orthorhombic calcium hafnate [No. 62] was studied in r²SCAN's harmonic phonons, where its zero-point renormalization of the band gap at fixed lattice parameters (r2SCAN phonons) equals -465 meV and its phonon-induced bandgap shift ΔEg at T = 300 K (r2SCAN phonons, no thermal expansion) equals -546 meV. Within r²SCAN's harmonic phonons, realgar (tetraarsenic tetrasulfide) [No. 14] is found to have a zero-point renormalization of the band gap at fixed lattice parameters (r2SCAN phonons) of -103 meV and a phonon-induced bandgap shift ΔEg at T = 300 K (r2SCAN phonons, no thermal expansion) of -254 meV.